First-principles data

Crystal & Symmetry & Functional & Remark & Result \\
\hline
Mg$_{4}$Pd$_{2}$SnGe & P$\bar{6}$m2, hexagonal & PET-MAD-S 1.6 (machine-learned potential) & without LO-TO splitting & ω$_{max}$(Γ) 306 1/cm \\
LiScRhAs & F$\bar{4}$3m, cubic & DFT-PBEsol & - & B$_{0}$ 126 GPa \\